Task: estimate the DFT (r2SCAN) result for a neutral Li interstitial in Sn3Br2I4 (P-3m1) (36-atom cell) (remark: doubtful).
Answer: net spin magnetization integrated over the cell 0.333 μ_B and maximum local spin moment 0.058 μ_B

Task: estimate the DFT (r2SCAN) result for a Ta_{Mo} center (site 1 of 2) in Mo2CaSrO8 (I-4m2, no. 119) (1 out of 8).
Answer: net spin magnetization integrated over the cell 1 μ_B and maximum local spin moment 0.222 μ_B

Q: What does DFT (r2SCAN) give for Sr substituting for Na in NaLi2CrO4 (I-42m) (1 in 4)?
A: The net spin magnetization integrated over the cell is 5 μ_B and the maximum local spin moment is 1.077 μ_B.

Task: estimate the r²SCAN+D3(BJ)-ATM result for Al substituting for Se in Cs2SeF2Cl4 (I4/mmm) (1 in 4) (remark: doubtful).
Answer: net spin magnetization integrated over the cell 0.500 μ_B and maximum local spin moment 0.065 μ_B